Relaxed structures from a DFT study of an N vacancy near the interface of SiO2 on GaN(1-100)

They can include metastable forms and reference structures, such as a clean host or a free molecule. Learned potentials proposed many of the starting structures, and made any amorphous part.

A periodic cell (Ga160H8N159O140Si70, charge +2, net moment 1 μB), relaxed in HSE06:
537
Lattice="12.7344 10.3688 0 -12.7344 10.3688 0 -0.7418 0.9081 25.2844" pbc="T T T"
N -1.838 15.073 0.43
N -1.858 4.688 0.504
Ga -1.839 2.711 0.616
N 4.57 4.827 0.613
Ga 1.391 8.048 0.592
N 10.851 9.88 0.632
N -11.273 10.014 0.604
N 1.45 10.039 0.606
Ga -1.833 13.101 0.608
N 4.57 15.186 0.633
Ga 1.388 18.395 0.618
Ga 1.398 2.777 0.673
N -5.027 4.606 0.728
N 1.384 4.734 0.671
Ga -1.804 7.93 0.666
Ga -4.999 8.01 0.707
Ga 7.735 8.004 0.695
N -1.892 9.887 0.68
Ga 1.399 13.164 0.7
N -5.019 14.971 0.699
N 1.39 15.113 0.684
Ga -1.807 18.299 0.66
Ga -8.19 8.033 0.785
Ga 4.548 8.047 0.796
N -8.117 9.992 0.822
N 4.615 10.002 0.836
Ga -8.146 13.237 0.79
Ga 4.588 13.234 0.81
N -5.041 9.978 0.913
N 7.691 9.97 0.912
Ga -5.007 13.058 0.94
Ga 7.725 13.056 0.949
Ga -0.217 0.226 1.489
Ga -0.251 5.42 1.493
Ga -0.221 10.608 1.508
Ga -3.399 15.728 1.545
Ga -0.255 15.79 1.481
N -0.224 2.175 1.577
Ga -3.412 5.36 1.586
Ga 6.166 5.415 1.639
Ga 2.964 5.472 1.578
N -3.396 7.308 1.645
N -0.18 7.376 1.593
N -0.228 12.557 1.588
Ga 2.967 15.84 1.593
N -3.396 17.674 1.631
N -0.192 17.74 1.601
Ga -6.577 5.418 1.657
N -6.583 7.361 1.689
N 2.914 7.415 1.664
N 6.154 7.358 1.681
Ga -9.75 10.639 1.683
Ga -3.398 10.579 1.737
Ga 2.978 10.645 1.691
Ga 9.344 10.569 1.715
N -3.337 12.523 1.733
N 9.394 12.512 1.739
N -9.757 12.591 1.676
N 2.976 12.594 1.694
N 2.921 17.779 1.677
Ga -6.596 10.626 1.831
Ga 6.143 10.627 1.836
N -6.629 12.566 1.829
N 6.108 12.565 1.841
Ga -0.225 2.818 3.412
N -3.396 4.771 3.449
N -0.231 4.784 3.367
N 2.968 4.808 3.427
Ga -0.205 8.008 3.425
N -0.212 9.972 3.389
Ga -0.229 13.193 3.422
N -3.389 15.142 3.423
N -0.233 15.154 3.361
N 2.967 15.177 3.441
Ga -0.207 18.375 3.427
N -0.211 20.338 3.374
Ga -3.369 2.816 3.526
Ga 2.963 2.85 3.49
Ga -9.794 8.022 3.498
Ga -6.581 7.997 3.522
Ga -3.389 7.973 3.475
Ga 2.936 8.02 3.49
Ga 6.157 7.994 3.511
Ga 9.347 7.968 3.463
N -3.39 9.929 3.542
N 9.349 9.926 3.523
N -9.771 9.98 3.498
N 2.959 9.979 3.503
Ga -3.369 13.191 3.522
Ga 2.962 13.222 3.506
N -6.584 15.166 3.487
N 6.146 15.169 3.504
N -6.59 9.947 3.612
N 6.146 9.943 3.611
Ga -6.59 13.217 3.599
Ga 6.145 13.219 3.607
Ga 1.354 5.429 4.334
Ga -1.794 15.79 4.346
Ga 1.348 15.8 4.338
N -1.775 2.181 4.414
N 1.356 2.206 4.377
Ga -4.976 5.423 4.398
Ga -1.792 5.42 4.351
Ga 4.545 5.44 4.385
N -8.197 7.388 4.432
N -4.976 7.368 4.435
N -1.78 7.371 4.4
N 1.352 7.381 4.416
N 4.537 7.385 4.411
N 7.759 7.365 4.418
Ga -11.385 10.618 4.36
Ga -1.778 10.595 4.384
Ga 1.348 10.62 4.371
Ga 4.538 10.616 4.446
Ga 7.767 10.595 4.444
Ga 10.959 10.591 4.372
N -1.779 12.55 4.42
N 1.352 12.575 4.389
Ga -4.971 15.79 4.382
Ga 4.54 15.813 4.4
N -1.782 17.738 4.393
N 1.354 17.75 4.415
Ga -8.199 10.616 4.451
Ga -4.972 10.597 4.455
N -8.202 12.571 4.454
N -4.966 12.556 4.451
N 4.533 12.571 4.462
N 7.769 12.555 4.454
Ga -1.796 2.833 6.231
Ga 1.361 2.84 6.208
N -4.979 4.792 6.246
N -1.801 4.792 6.21
N 1.363 4.798 6.193
N 4.558 4.8 6.232
Ga -1.784 8.014 6.236
Ga 1.366 8.023 6.243
Ga 4.551 8.022 6.24
Ga 7.756 8.014 6.246
N -11.371 9.98 6.209
N -1.79 9.967 6.237
N 1.362 9.98 6.223
N 10.945 9.969 6.221
Ga -1.799 13.205 6.235
Ga 1.358 13.214 6.216
N -4.976 15.158 6.232
N -1.802 15.159 6.205
N 1.358 15.167 6.199
N 4.552 15.172 6.246
Ga -1.785 18.383 6.227
Ga 1.365 18.394 6.242
Ga -8.192 8.025 6.264
Ga -4.979 8.016 6.265
N -8.192 9.974 6.274
N -4.978 9.966 6.288
N 4.546 9.973 6.267
N 7.755 9.967 6.272
Ga -8.185 13.215 6.262
Ga -4.973 13.206 6.266
Ga 4.551 13.219 6.266
Ga 7.762 13.205 6.267
Ga -3.381 5.429 7.146
Ga -0.215 5.434 7.133
Ga 2.954 5.437 7.123
Ga -9.793 10.618 7.149
Ga 2.954 10.624 7.137
Ga 6.149 10.615 7.149
Ga 9.358 10.612 7.144
N -9.788 12.573 7.144
N 2.948 12.576 7.147
Ga -6.573 15.804 7.139
Ga -3.383 15.799 7.146
Ga -0.224 15.807 7.141
Ga 2.943 15.815 7.133
Ga 6.155 15.806 7.145
Ga -0.211 20.981 7.143
N -0.217 2.2 7.153
N -6.588 7.387 7.18
N -3.368 7.382 7.186
N -0.208 7.389 7.217
N 2.959 7.39 7.175
N 6.145 7.386 7.158
Ga -6.591 10.617 7.156
Ga -3.378 10.612 7.156
Ga -0.214 10.615 7.15
N -6.577 12.572 7.164
N -3.382 12.565 7.19
N -0.22 12.568 7.165
N 6.159 12.574 7.168
N 9.353 12.572 7.184
N -3.374 17.75 7.155
N -0.205 17.757 7.202
N 2.947 17.764 7.201
Ga -0.224 2.837 8.97
N -3.385 4.801 9.005
N -0.217 4.801 8.987
N 2.955 4.805 8.966
Ga -6.6 8.033 9.007
Ga -3.365 8.022 9.012
Ga 2.986 8.038 9.004
Ga 6.146 8.03 8.987
N -9.785 9.986 8.983
N -6.592 9.979 8.986
N -3.386 9.977 9.012
N -0.212 9.981 9.011
N 2.969 9.986 8.976
N 6.141 9.982 8.978
N 9.341 9.986 8.982
Ga -9.775 13.215 8.958
Ga -6.576 13.226 8.982
Ga -3.401 13.221 9.014
Ga -0.23 13.231 8.974
Ga 2.969 13.233 8.954
Ga 6.163 13.221 8.985
Ga 9.339 13.21 9.012
N -6.569 15.177 8.987
N -3.385 15.167 8.998
N -0.231 15.18 8.997
N 2.946 15.185 8.977
N 6.159 15.176 8.996
Ga -3.374 18.399 8.977
Ga -0.191 18.401 9.045
Ga 2.945 18.411 9.046
N -0.212 20.348 8.982
Ga -0.184 8.027 9.06
N -1.805 2.204 9.932
N 1.365 2.191 9.86
Ga -4.985 5.426 9.9
Ga -1.79 5.419 9.914
Ga 1.377 5.465 9.882
Ga 4.557 5.455 9.866
N -4.97 7.378 9.895
N 7.758 7.376 9.856
Ga -11.363 10.589 9.921
Ga -8.195 10.614 9.892
Ga -5.013 10.649 9.87
Ga -1.809 10.628 9.888
Ga 1.407 10.63 9.864
Ga 4.558 10.618 9.898
Ga 7.732 10.637 9.864
Ga 10.935 10.608 9.889
N -8.171 12.572 9.864
N 1.372 12.582 9.855
N 4.566 12.578 9.872
Ga -4.974 15.794 9.925
Ga -1.816 15.814 9.943
Ga 4.547 15.832 9.872
Ga 1.359 15.855 9.901
N -1.792 17.76 9.95
N -8.195 7.41 9.977
N -1.772 7.379 10.034
N 1.429 7.414 10.007
N 4.552 7.409 9.965
N -4.998 12.598 9.951
N -1.805 12.58 9.954
N 7.738 12.602 9.959
N 1.388 17.792 10.074
Ga 1.377 2.857 11.635
Ga 7.752 8.049 11.638
Ga 1.416 13.317 11.613
N 4.546 4.821 11.675
N 1.347 4.85 11.707
Ga -4.995 8.086 11.665
N -11.36 9.949 11.749
N -8.213 9.984 11.71
N -5.018 10.016 11.678
N 1.417 10 11.739
N 4.526 9.986 11.724
N 7.703 9.996 11.665
N 10.927 9.965 11.709
Ga -8.183 13.232 11.661
Ga 4.57 13.245 11.664
N 4.559 15.2 11.682
N 1.353 15.252 11.725
Ga -1.811 2.8 11.765
N -4.958 4.801 11.803
N -1.84 4.767 11.784
Ga 4.575 8.044 11.821
Ga -8.192 8.055 11.828
N -1.782 9.972 11.805
Ga -5.037 13.238 11.802
Ga 7.711 13.204 11.816
Ga -1.822 13.296 11.761
N -4.963 15.171 11.787
N -1.844 15.217 11.809
Ga -1.8 18.383 11.774
Ga -1.74 8.023 11.877
Ga 1.444 8.056 11.893
Ga 1.387 18.399 12.006
Ga -0.173 10.738 12.364
N -9.783 12.608 12.516
N 2.962 12.642 12.517
N -0.177 2.144 12.62
Ga -3.389 5.558 12.558
N -6.514 7.364 12.606
N 6.228 7.351 12.604
Ga 9.308 10.574 12.582
Ga -3.448 10.655 12.608
N 9.326 12.517 12.65
N -3.398 12.57 12.64
N -0.152 12.604 12.572
Ga -6.602 15.763 12.649
N -3.442 17.814 12.649
Ga -0.21 5.223 12.742
Ga 2.977 5.423 12.65
N -3.428 7.488 12.745
Ga -9.784 10.625 12.709
Ga -6.63 10.581 12.659
Ga 6.133 10.561 12.67
Ga 2.998 10.674 12.724
N -6.642 12.535 12.724
N 6.1 12.536 12.743
Ga 2.978 15.827 12.651
Ga 6.121 15.785 12.659
Ga -0.219 20.909 12.663
Ga -3.424 15.841 12.819
Ga -0.23 15.768 12.77
N -0.264 17.719 12.923
N 3.072 7.389 13.059
N 3.064 17.778 13.087
O -0.821 6.851 13.504
H 9.359 12.75 13.642
H -3.382 12.855 13.62
O 2.853 4.45 14.147
Si -6.465 7.995 14.249
O 6.055 9.546 14.183
O -6.719 9.564 14.173
O 9.12 9.791 14.184
O -3.684 9.883 14.205
H -9.839 10.28 14.189
H 2.822 10.316 14.192
Si 0.058 13.135 14.242
Si -9.832 13.233 14.161
Si 2.915 13.28 14.157
O -6.742 14.798 14.18
O 6.034 14.813 14.187
O 2.9 14.86 14.151
Si 0.053 2.692 14.269
O -0.155 4.274 14.28
Si 6.329 7.974 14.253
Si -6.961 13.229 14.339
Si 5.772 13.248 14.348
O -0.23 14.7 14.256
Si -3.559 18.566 14.257
O -0.283 20.025 14.254
Si -3.653 8.308 14.356
Si -0.629 18.49 14.522
O -3.363 15.435 14.595
O 1.532 2.253 14.771
Si 3.577 7.497 14.845
O -8.448 12.745 14.815
O 1.533 12.703 14.766
O 4.286 12.761 14.814
O -7.612 7.077 14.913
O 5.15 7.075 14.915
O -5.022 7.649 14.915
O 7.785 7.619 14.888
Si 3.555 17.889 14.885
O -2.17 18.142 14.933
Si -1.456 6.695 15.03
O -0.974 12.162 15.023
O -1.074 1.913 15.116
O -2.534 5.431 15.053
O -2.38 7.984 15.273
O -6.035 12.551 15.441
O 6.66 12.607 15.498
O 3.651 8.934 15.615
O -9.071 8.934 15.707
O 2.713 6.509 15.79
O 2.729 16.865 15.808
O 0.115 17.864 15.793
O -4.454 4.078 16.204
O -0.368 6.683 16.173
Si -3.391 15.044 16.155
O -2.402 13.789 16.389
Si -3.013 4.704 16.482
Si -1.389 12.582 16.542
O -4.838 14.501 16.604
Si -1.195 2.159 16.707
Si 7.483 13.146 16.762
O -2.011 3.535 16.885
Si -5.497 13.069 16.875
O 8.413 11.88 17.025
Si 3.879 9.146 17.224
O 0.264 2.401 17.314
Si -8.847 9.131 17.324
O -2.023 11.308 17.29
O -4.565 11.83 17.262
O -0.053 13.082 17.288
O -3.013 16.144 17.271
Si 2.79 6.376 17.428
O 0.477 8.902 17.413
Si 2.682 16.791 17.444
Si 0.038 18.053 17.413
O 10.853 11.295 17.468
Si 0.039 7.356 17.601
O 2.744 10.242 17.592
O -3.029 5.776 17.655
O -9.925 10.267 17.73
O 0.382 19.614 17.663
O -9.127 7.653 17.939
O 3.647 7.673 17.879
O 5.271 9.629 17.903
O 1.16 17.006 17.934
O 3.457 5.03 18.014
O 1.299 6.459 18.049
O -7.452 9.561 18.047
O -6.537 13.317 18.066
O 6.712 13.569 18.104
O 3.256 15.425 18.059
Si -3.359 11.418 18.208
Si 9.4 11.391 18.177
O -1.33 17.776 18.196
Si 1.395 9.832 18.383
O -1.189 7.316 18.626
Si -11.257 9.961 18.597
Si -2.628 16.919 18.631
O 8.957 9.981 18.724
Si 0.465 12.733 18.781
Si 0.543 2.416 18.911
O -3.668 10.014 18.878
O 0.622 11.132 18.891
Si -2.555 6.544 18.999
O 1.845 13.457 19.044
O -3.873 17.84 19.098
O 1.66 3.496 19.164
O 4.407 13.334 19.179
Si 3.156 14.329 19.249
Si 3.11 4.112 19.321
O -11.759 11.295 19.328
O 9.433 12.54 19.32
O -3.145 12.621 19.267
O -3.781 7.5 19.38
Si 5.954 13.02 19.432
Si 5.631 9.925 19.484
O -8.579 13.288 19.544
O 1.854 8.915 19.613
Si -7.132 9.839 19.642
O 6.174 11.44 19.58
Si -7.011 12.946 19.559
O -0.771 2.879 19.709
O 1.861 19.24 19.695
Si 8.499 8.875 19.796
O -6.766 11.392 19.848
O -0.616 13.248 19.847
Si -4.186 8.944 19.96
O 6.883 9.005 19.997
O -2.26 16.032 19.955
O -5.8 9.023 20.109
O -2.2 5.584 20.239
Si -2.102 2.307 20.408
O 4.266 9.801 20.378
Si -2.034 12.771 20.44
O -8.44 9.527 20.562
O 3.055 4.973 20.668
O -6.243 13.755 20.738
O 3.126 14.987 20.722
Si 2.96 8.898 20.789
O 6.497 13.701 20.799
Si -9.81 8.697 20.879
O 10.954 11.178 20.871
O 3.373 17.539 20.947
O 3.593 7.46 21.02
O -1.837 11.301 21.026
O 5.524 5.766 21.192
O 9.396 9.077 21.151
O -4.522 15.692 21.171
O 5.498 16.065 21.211
O -4.51 5.224 21.285
O -3.343 9.172 21.33
Si -2.921 15.47 21.333
O -2.599 3.349 21.531
Si -2.93 4.934 21.523
Si 3.948 5.994 21.503
O -2.564 13.895 21.456
Si -5.99 15.132 21.544
Si 3.898 16.155 21.511
Si 6.726 15.08 21.608
O -0.677 9.007 21.791
O -0.707 19.285 21.809
Si -2.037 20.227 21.764
Si -2.012 9.938 21.861
O 2.057 9.272 22.061
O -10.698 9.072 22.162
O -2.357 16.136 22.73
Si 0.602 9.339 22.77
Si 0.559 19.599 22.81
O -2.361 5.566 22.918
O 3.514 5.807 23.065
O -12.428 10.818 23.131
O 0.311 10.916 23.107
O 3.518 16.076 23.097
O 10.489 10.447 23.247
O -6.003 15.037 23.166
O 6.683 15.027 23.228
O -2.174 10.415 23.387
O -4.514 11.035 23.846
O 8.196 11.027 23.832
O -10.108 11.236 23.842
O -7.305 11.056 23.895
O 5.417 11.059 23.899
O 2.618 11.261 23.866
O -4.455 6.587 23.984
O -4.451 16.966 23.956
O -7.107 6.81 24.142
O 5.642 6.805 24.128
O 0.606 8.471 24.126
Si -2.847 16.834 24.116
Si -2.859 6.416 24.204
O 0.536 18.752 24.18
Si -5.837 5.852 24.286
Si 4.048 6.616 24.349
Si -2.991 11.403 24.324
Si 9.731 11.397 24.272
Si -11.643 11.623 24.259
Si 1.088 11.673 24.27
Si -5.822 16.213 24.251
O -2.669 2.592 24.382
O 0.775 2.815 24.363
O -2.275 7.875 24.411
O -2.65 12.966 24.389
O 0.788 13.235 24.381
Si 4.036 16.945 24.354
O -2.298 18.298 24.38
O -9.278 8.048 24.516
O 3.488 8.092 24.512
H -5.687 8.717 24.478
H 7.042 8.719 24.466
Si -8.708 11.652 24.497
Si 4.024 11.662 24.512
O -8.669 13.245 24.54
Si -5.875 11.526 24.552
Si 6.85 11.52 24.555
O 4.077 13.253 24.556
O -5.792 13.097 24.667
O 6.948 13.089 24.68
H 0.663 5.982 24.991
H 0.676 16.357 25.003
